Simulation summary

- Pb7Sb2F20 (Imm2, No. 44): r2SCAN+rVV10 magnetic moment 0.00 μB per atom
- HfGeS3 (Pnma, No. 62): r2SCAN meta-GGA magnetic moment 0.00 μB per atom
- Pt6AsTe3 (R3m, No. 160): r2SCAN meta-GGA magnetic moment 0.00 μB per atom
- NiGa2O4 (Imma): r2SCAN+U+rVV10 magnetic moment 0.00 μB per atom
- Ag7AsSe2S4 (P2_13, No. 198): r2SCAN meta-GGA magnetic moment 0.00 μB per atom
- Ba3Bi4O12 (Im-3m, No. 229): r2SCAN meta-GGA magnetic moment 0.00 μB per atom
- tetragonal silver gallium disulfide: r2SCAN meta-GGA magnetic moment 0.00 μB per atom
- Nb6AlAs (Pm-3, No. 200): r2SCAN meta-GGA (remark: the magnetic order is undecided) magnetic moment 0.07 μB per atom
- FeAsO4 (iron(III) arsenate) (Cmmm, No. 65): HSE06 hybrid DFT magnetic moment 0.00 μB per atom
- SrSnSb2 (I-42d): r2SCAN+rVV10 magnetic moment 0.00 μB per atom
- Tm2NiGe6 (Cmce): r2SCAN meta-GGA (remark: 4f moments left out) magnetic moment 0.00 μB per atom
- K2AgAlSb2 (Ibam): r2SCAN meta-GGA magnetic moment 0.00 μB per atom